Crystal	Symmetry	Method	Remark	Result
cubic ZrFeIrIn	F-43m, cubic	r2SCAN meta-GGA	without LO-TO splitting	ω_max(Γ) 219 cm-1
monoclinic Fr6H2BrCl3	Cm, monoclinic	r2SCAN meta-GGA	-	theoretical band gap E_g 3.03 eV